First-principles data

With r²SCAN, we obtain for PtIr5S8 (F-43m, #216) a mean interband ε″ (800–2500 nm) of 19.
With r²SCAN, we obtain for TaW3 (Immm) a mean interband ε″ (800–2500 nm) of 33.
With r²SCAN, we obtain for FeCoIr3 (R3m, #160) a mean interband ε″ (800–2500 nm) of 78.
With r²SCAN, we obtain for TaCuZnGa (Pmmm, #47) a mean interband ε″ (800–2500 nm) of 19.